{"compound": "scandium and vanadium co-doped tetragonal-phase ZrO2 (P42/nmc), at 9.38% and 9.38% of cation sites, respectively", "system": "zero pressure, one Zr26Sc3V3O64 SQS", "method": "r2SCAN+rVV10", "remark": "not checked against measurements; the cell is held, and may deform if free", "mean high-frequency relative permittivity": 5.21}
{"compound": "tetragonal (P42/nmc) ZrO2 with N on 3.12% of the anion sites and H on 3.12% of the anion sites", "system": "fully relaxed Zr32O60N2H2 supercell", "method": "LDA", "remark": "not checked against measurements", "mean high-frequency relative permittivity": 5.81}